DFT results

CdMg₂Ru [No. 44], in the Mg₂RuIn lattice | GGA-PBEsol | N(E) within ~0.2 eV of E_F 0.543 states/eV per atom | ⟨v_F⟩ 4.482 10⁵ m/s | orientationally averaged unscreened plasma frequency 4.404 eV | directionally averaged resistivity–mean free path product 12.58 10⁻¹⁶ Ω m²
AuScSe₂ [No. 160] | HLE17 | CBM effective mass 0.64 m0
Na2AgCl3 [Immm] | r2SCAN+rVV10 | hole eff. mass (directional harmonic avg.) 1.444 m0
Hf₂S₆Zr [No. 8] | GGA-PBEsol | CBM effective mass 0.53 m0
NiPt3Si8 [Pm-3m] | PET-OMAD-S (machine-learned potential) | atomic volume 15.2 Å³ per atom
LaPt2Zn3 [P6/mmm], on the lattice of SrPt2Zn3 | r²SCAN | (ρλ)_c 6.937 10⁻¹⁶ Ω m²
GaPt₂Ti [No. 194] | BLYP | theoretical band gap E_g 0.00 eV
Be2Cd2ZnHgS6 [Cm], +1.5% shear strain between [100] and [010] | BEEF-vdW | theoretical band gap E_g 1.33 eV
ZnGaAsO [Pca21] | HSE | CBM effective mass 0.12 m0
rocksalt yttrium(III) nitride [No. 225], -3% axial strain in the [001] direction | GGA-PBEsol (remark: without LO-TO splitting) | maximum zone-center phonon frequency (no LO-TO splitting) 315 cm⁻¹
CaSn3Se4 [Pm-3m] | r²SCAN | crystal density 5.461 g/cm3 | average nearest-neighbor distance 3.002 Å | cell parameter a 6.005 Å | average distance from Sn to its 6 nearest neighbors 3.002 Å | average distance from Ca to its 6 nearest neighbors 3.002 Å
disodium diselenide [No. 12] | r²SCAN | atomic volume 24.3 Å³ per atom
MoSnW [No. 139], (001) plane strained biaxially by +0.5% | GGA-PBEsol (remark: without LO-TO splitting) | maximum zone-center phonon frequency (no LO-TO splitting) 249 cm⁻¹
dicopper oxide [No. 63] | LDA (remark: doubtful: it includes the strain energy of another functional's geometry) | formation enthalpy -0.38 eV atom⁻¹ [expt.: Cu2O (cubic, Pn-3m): formation enthalpy -168.6 kJ/mol]
Al₂CdPd₉ [No. 164] | r2SCAN+rVV10 | formation enthalpy -0.49 eV atom⁻¹
CdCuMgSe₄Zn [No. 82] | r2SCAN+D3(BJ) (remark: doubtful: it includes the strain energy of another functional's geometry) | formation enthalpy -0.72 eV atom⁻¹
CsK2Sb [Fm-3m] | RPA@r2SCAN | formation enthalpy -0.54 eV atom⁻¹
W2SnS5Te [Cm] | r²SCAN (remark: doubtful: it includes the strain energy of another functional's geometry) | formation enthalpy -0.46 eV atom⁻¹
Al₂Cr [No. 191] | LDA | theoretical band gap E_g 0.00 eV
MoPd [No. 51] | GGA-PBEsol | crystal density 11.44 g/cm3 | average nearest-neighbor distance 2.706 Å | cell parameter a 4.430 Å | unit cell dimension b 2.706 Å | length of lattice vector c 4.900 Å | Mo-site bond length averaged over the 12 nearest neighbours 2.750 Å
Cd₄S₅Se₃Zn₄ [No. 156] | SCAN+rVV10 (remark: doubtful: it includes the strain energy of another functional's geometry) | formation enthalpy -0.77 eV atom⁻¹
P₄Sr [No. 14] | SCAN0 | theoretical band gap E_g 1.69 eV
La₆LuO₂Sc [No. 225], ε_biax = +1% in the (001) plane, all other strains zero | GGA-PBEsol (remark: without LO-TO splitting) | maximum zone-center phonon frequency (no LO-TO splitting) 333 cm⁻¹
CSi₅Y₈ [No. 82], (001) plane strained biaxially by +1.2% | HSEsol | atomic volume 23.1 Å³ per atom